Simulation summary

Mg4HfZr3Rh4Ga4 (P-43m) by MS0 => volume 16.8 Å³ per atom
GdCuO2 (P63/mmc) by PBEsol+SOC (remark: doubtful) => largest spin moment on one atom 6.717 μB, largest orbital moment on one atom, in size 0.025 μB
Cu2Cr3SbS8 (R-3m), Zn_Cu defect, substitution level 1/4 by DFT-r2SCAN => density of states within about 0.4 eV of the Fermi level 0.113 states/eV per atom, spin polarisation near the Fermi level -1.20 %, net spin moment of the cell 17 μB, largest spin moment on one atom 2.983 μB
Y3Zn2Al3 (Cmcm) by DFT-PBEsol => lowest optical phonon at the zone centre (negative if imaginary) 55.13 cm⁻¹
CrHfCN (Cm), neutral C vacancy, 32-atom cell by r2SCAN+rVV10 (remark: doubtful) => net spin moment of the cell 0.250 μB, largest spin moment on one atom 2.671 μB
FeCoSi (P-62m) by PBEsol+DMFT => largest lasting moment of a d shell in the paramagnet 1.694 μB, largest instantaneous moment of a d shell 2.216 μB
LaYAsSb (R3m), (11-20) surface plane, 10.8 Å thick film by DFT-r2SCAN => work function 3.72 eV
mcbirneyite (copper(II) orthovanadate), Mo_V defect, substitution level 1/4 by DFT-HSE06 => calculated gap between filled and empty levels 0.392 eV, net spin moment of the cell 5 μB, largest spin moment on one atom 0.756 μB
Ta5WRu4 (P4/mmm) by DFT-HSE06 (remark: doubtful: it includes the strain energy of another functional's geometry) => energy of formation -0.42 eV per atom
scheelite cerium orthoniobate by DFT-HSE06 => largest spin moment on one atom 0.972 μB
ordered Sn0.6Ge0.4 (C2), V_Ge⁰ defect (site 2 of 4), 30-atom supercell by DFT-r2SCAN => density of states within about 0.4 eV of the Fermi level 0.241 states/eV per atom
TiV2C (Cmcm), (010) surface plane, 4.3 Å thick film by DFT-PBEsol => surface energy 2.67 J/m²
Ba2Mg2Sb2O (P63/mmc) by M06-2X => calculated widest gap near the Fermi level 3.313 eV, calculated gap between filled and empty levels 3.313 eV
Hf3Nb4C2N5 (P1), P_N defect (site 3 of 5), substitution level 1/10 by GAM (remark: doubtful: the cells may differ in a second way, such as a distortion that only some of them made, so their differences needn't come from the stated change) => density of states within about 0.4 eV of the Fermi level 0.309 states/eV per atom
beta-bismuth orthotantalate, Sr_Ta defect (site 1 of 2), substitution level 1/4 by WC => net spin moment of the cell 0.999 μB, largest spin moment on one atom 0.195 μB
Ni2Cu (C2/c), (001) surface, 6.1 Å film by PBEsol+DMFT => calculated band gap 0.00 eV
Mo4ReS9Te (Cm), sheet, thickness 1 layer by DFT (LDA) => net moment 0.00 μB per atom
moganite (SiO2) (C2/c), Yb substituting for Si (site 2 of 2), 1 in 12 by DFT-PBEsol => net spin moment of the cell 2 μB, largest spin moment on one atom 0.976 μB
SrSn2Te3 (Immm), (100) surface, 9.1 Å film by MACE-MPA-0 (machine-learned potential) => surface energy 0.24 J/m²
RuAsSe (P21/c), (001) surface, 5.7 Å film by DFT-r2SCAN => surface energy 0.87 J/m²
CaTi2O4 (Cmcm) by DFT-HSE06 => density of states within about 0.4 eV of the Fermi level 0.059 states/eV per atom
MoMnAs, (110) film, about 8 Å thick, orientation given in the ordered crystal's axes, with chromium in place of the outermost manganese by DFT-r2SCAN (remark: doubtful) => net moment 0.46 μB per atom
Cd4Zn3Se2Te5 (R3m), neutral Cd vacancy (next to 4 Te), 42-atom cell by PBE0 (remark: doubtful) => net spin moment of the cell 0.000 μB
ScZr2Au6 (C2/m), (100) surface, 4.3 Å film by r2SCAN+SOC => density of states within about 0.2 eV of the Fermi level 0.713 states/eV per atom